First-principles data

r2SCAN run on La3Y2Ge3 (P6_3/mcm) finished: formation energy = -0.84 eV per atom
r2SCAN+rVV10 run on Rb5KO3 (P2/m) finished: formation energy = -1.13 eV per atom